DFT results

α-quartz silicon dioxide in P3221, boron–lithium defect pair (B_Si–Li_i) / hybrid DFT (HSE06) / net spin moment (charge +1): 1 μB / net spin moment (charge 0): 0 μB